Simulation summary

| formula | space group | system | method | remark | volume per atom [A^3/atom] |
|---|---|---|---|---|---|
| tetragonal Zn4BaGeSi2 | P4/mmm, no. 123 | - | optB88-vdW | - | 20.4 |
| tetragonal NbPbNO2 | I4cm, no. 108 | - | HISS | - | 14.0 |
| tetragonal AlGaSc2N4 | P4/mmm, no. 123 | - | WC | - | 10.3 |
| Ti3AlB4 | Pmmm | - | PBEsol | - | 10.1 |
| trigonal Ca2BaP2 | P-3m1, no. 164 | -1.5% uniaxial strain along [11-20] | r2SCAN | - | 30.7 |
| rhombohedral Zn4AgAu3 | R-3m, no. 166 | at 20 GPa | r2SCAN+SOC | - | 13.8 |
| Al2CO | R-3m | at 3 GPa | PBEsol | - | 9.8 |
| rhombohedral Ru3NbSi4 | R3, no. 146 | - | HISS | - | 13.3 |
| K3Ag3Bi2 | R-3m | - | r2SCAN-L | - | 32.2 |
| tetragonal InHCl | I4/mmm, no. 139 | at 4 GPa | HISS | - | 20.2 |
| trigonal AlIn5N6 | P3m1, no. 156 | - | PET-MAD-S 1.6 (machine-learned potential) | - | 14.7 |
| tetragonal NiCo2Ta | P4/mmm, no. 123 | - | r2SCAN | - | 11.8 |
| Zr3N2 | R-3m | - | HSE06 | - | 14.4 |
| rhombohedral TaLi7O6 | R3, no. 146 | - | PET-OMat-S+D3(BJ) (machine-learned potential) | - | 9.0 |
| cubic perovskite BaSiO3 | - | - | optPBE-vdW | - | 11.2 |
| tetragonal CuAg2Mg | I4/mmm, no. 139 | -1.2% biaxial strain in the (110) plane | vdW-DF3-opt1 | - | 15.5 |
| cubic AlRuSc2 | Fm-3m, no. 225 | - | LDA | - | 16.7 |
| trigonal Al2Pd2MgBa | P-3m1, no. 164 | - | r2SCAN | - | 22.4 |
| tetragonal AgBaGe | P4/nmm, no. 129 | - | HSEsol | - | 27.0 |
| hexagonal Tl2Pt3Sr | P6/mmm, no. 191 | - | optB88-vdW | - | 22.3 |
| trigonal Ga3InTe3S | P3m1, no. 156 | - | PET-OMAD-S+D3(BJ) (machine-learned potential) | - | 27.2 |
| trigonal AlGa5P6 | P3m1, no. 156 | - | GFN1-xTB (tight binding) | - | 22.3 |
| Cu2CdGeS3Se | Cm | - | r2SCAN | - | 20.6 |
| TiIr2Al | I4/mmm | - | r2SCAN | - | 14.2 |
| CoAu2In2 | P3m1 | - | PET-OMat-S (machine-learned potential) | - | 19.6 |
| rhombohedral NaIH6 | R-3m, no. 166 | - | PET-MAD-S 1.6+D3(BJ) (machine-learned potential) | doubtful: it relaxed to a cell whose proportions differ from the given one's by over 8% | 17.9 |
| rhombohedral Bi2BaS4 | R-3m, no. 166 | - | r2SCAN+rVV10 | - | 27.8 |
| orthorhombic Cd3STe2 | Imm2, no. 44 | -1% biaxial strain in the (001) plane | r2SCAN | - | 31.4 |
| monoclinic PbSnBa2O6 | C2/m, no. 12 | -1% uniaxial strain along [100] | MACE-MPA-0 (machine-learned potential) | - | 15.4 |
| monoclinic BiGaS2 | P2/c, no. 13 | - | r2SCAN | - | 22.7 |
| orthorhombic CuLi4NBr2 | Immm, no. 71 | - | HSE06 | - | 17.3 |
| Cs2PbCl2Br2 | I4/mmm | - | mBEEF | - | 42.4 |